* monoclinic Sc5YN6 (100) (C2/m), 14.3 Å film: PW91 (remark: doubtful: it includes the strain energy of another functional's geometry) specific surface energy 2.80 J m⁻²
* monoclinic Ti2ZrHfO8 (Pm), neutral O monovacancy (V_O) (site 5 of 8), 24-atom cell: GGA-PBE average outward displacement of the defect's nearest neighbors 0.028 Å, largest displacement magnitude among host-lattice atoms 0.195 Å